[HSE06 with r2SCAN's spin-orbit shift] HfS2 on MoSTe (remark: unreliable, as it has next to no gap): calculated band gap of MoSTe = 1.49 eV, calculated band gap of HfS2 = 2.01 eV
[HSE06 with r2SCAN's spin-orbit shift] 2D heterostructure Mo0.25W0.75Te2/SnS: calculated band gap of SnS = 2.13 eV, calculated band gap of Mo0.25W0.75Te2 = 1.22 eV
[HSE06 with r2SCAN's spin-orbit shift] 2D heterostructure PdSe2/MoTe2: calculated band gap of MoTe2 = 1.37 eV, calculated band gap of PdSe2 = 2.25 eV
[HSE06 with r2SCAN's spin-orbit shift] 2D heterostructure CdBr2/WTeS: calculated band gap of WTeS = 1.65 eV, calculated band gap of CdBr2 = 4.38 eV
[HSE06 with r2SCAN's spin-orbit shift] 2D heterostructure InSe/PtO2: calculated band gap of PtO2 = 3.43 eV, calculated band gap of InSe = 2.39 eV
[HSE06 with r2SCAN's spin-orbit shift] Ca(OH)2 on MoSTe: calculated band gap of MoSTe = 1.49 eV, calculated band gap of Ca(OH)2 = 5.13 eV
[HSE06 with r2SCAN's spin-orbit shift] 2D heterostructure MoSeTe/ZrS2 (remark: unreliable, as it has next to no gap): calculated band gap of ZrS2 = 1.98 eV, calculated band gap of MoSeTe = 1.59 eV
[HSE06 with r2SCAN's spin-orbit shift] 2D heterostructure Mo0.75W0.25Se2/PtTeS: calculated band gap of PtTeS = 1.23 eV, calculated band gap of Mo0.75W0.25Se2 = 1.78 eV
[HSE06 with r2SCAN's spin-orbit shift] PtO2 on MoSe2: calculated band gap of MoSe2 = 1.79 eV, calculated band gap of PtO2 = 3.43 eV
[HSE06 with r2SCAN's spin-orbit shift] 2D heterostructure PtSeTe/BiITe: calculated band gap of BiITe = 1.17 eV, calculated band gap of PtSeTe = 1.13 eV
[HSE06 with r2SCAN's spin-orbit shift] 2D heterostructure InOCl/MoO3: calculated band gap of MoO3 = 3.04 eV, calculated band gap of InOCl = 4.25 eV
[HSE06 with r2SCAN's spin-orbit shift] 2D heterostructure HfSeS/WSeS: calculated band gap of WSeS = 1.90 eV, calculated band gap of HfSeS = 1.41 eV
[HSE06 with r2SCAN's spin-orbit shift] In2Se3-tet on SnSb2Te4: calculated band gap of SnSb2Te4 = 0.585 eV, calculated band gap of In2Se3-tet = 1.50 eV
[HSE06 with r2SCAN's spin-orbit shift] 2D heterostructure GaGeTe/HfS2: calculated band gap of HfS2 = 2.01 eV, calculated band gap of GaGeTe = 1.58 eV
[HSE06 with r2SCAN's spin-orbit shift] 2D heterostructure GaSe/HfNBr: calculated band gap of HfNBr = 2.97 eV, calculated band gap of GaSe = 2.98 eV
[HSE06 with r2SCAN's spin-orbit shift] BiOCl on GaS: calculated band gap of GaS = 3.30 eV, calculated band gap of BiOCl = 3.51 eV